Simulation summary

When Zr4N2O5 in I4cm (+1% biaxial strain in the (110) plane) is calculated with r2SCAN meta-GGA (remark: without LO-TO splitting), the top optical phonon is 753 cm⁻¹.
We ran MACE-MPA-0 (machine-learned potential) on orthorhombic Ag2SiTe3 in Imm2 (remark: without LO-TO splitting) and found that its top optical phonon is 320 cm⁻¹.
When Mn2GeI6 in P-31m is calculated with r²SCAN+rVV10 (remark: without LO-TO splitting), the top optical phonon is 182 cm⁻¹.
When tetragonal LuRh2ScTe2 in P-4m2 is calculated with DFT (PBEsol) (remark: without LO-TO splitting), the top optical phonon is 231 cm⁻¹.
When monoclinic C4Hf3O2S2Sn5 in Pm is calculated with MACE-MPA-0 (machine-learned potential) (remark: doubtful: it relaxed to a cell whose proportions differ from the given one's by over 8%; without LO-TO splitting), the top optical phonon is 646 cm⁻¹.
When rhombohedral Mg2Pt3Zr2 in R-3m is calculated with PET-OMat-S (machine-learned potential) (remark: without LO-TO splitting), the top optical phonon is 284 cm⁻¹.
We ran EAM (force field) on rhombohedral Ta6W in R-3 (remark: without LO-TO splitting) and found that its top optical phonon is 168 cm⁻¹.
We ran HSE06 hybrid DFT on tetragonal AlPt2Ti in P4/mmm (-2% isotropic strain within the (001) plane) (remark: without LO-TO splitting) and found that its top optical phonon is 375 cm⁻¹.
When KVN2 in Fd-3m is calculated with r2SCAN meta-GGA (remark: without LO-TO splitting), the top optical phonon is 1093 cm⁻¹.
When monoclinic In4Mg4Sn in Cm is calculated with PET-OMAD-S (machine-learned potential) (remark: without LO-TO splitting), the top optical phonon is 198 cm⁻¹.
When monoclinic Ag2Cu2Pd3 in C2/m is calculated with r2SCAN meta-GGA (remark: without LO-TO splitting), the top optical phonon is 210 cm⁻¹.
We ran MACE-MPA-0 (machine-learned potential) on hexagonal Ni7W in P-6m2 (remark: without LO-TO splitting) and found that its top optical phonon is 258 cm⁻¹.
When cubic B12Yb in Fm-3m is calculated with DFT (PBEsol) (remark: without LO-TO splitting), the top optical phonon is 1056 cm⁻¹.
We ran HSE06 hybrid DFT on tetragonal Ga4PdSc5 in P4/mmm (remark: without LO-TO splitting) and found that its top optical phonon is 262 cm⁻¹.
When triclinic MnWZr10 in P-1 is calculated with DFT (PBEsol) (remark: without LO-TO splitting), the top optical phonon is 202 cm⁻¹.
When CaRuIn in Pnma is calculated with DFT (PBEsol) (remark: without LO-TO splitting), the top optical phonon is 205 cm⁻¹.